Simulation summary

r²SCAN predicts that vacancy-mediated migration of La in tetragonal tungsten silicide in I4/mmm, no. 139 (on Si's site, paired with a vacancy of Si) (remark: not checked against measurements; an upper bound; activation energies built on it missed their lab check) has an E_m in the (001) plane of 2.15 eV and an upper bound on the migration barrier for three-dimensional diffusion of 3.29 eV.
r²SCAN gives F migration by the vacancy mechanism in monoclinic HfO2 in P21/c (path: the lowest for long-range travel within one plane, on O's site, paired with a vacancy of O, charge +1) (remark: not checked against measurements) a migration barrier E_m of 2.93 eV.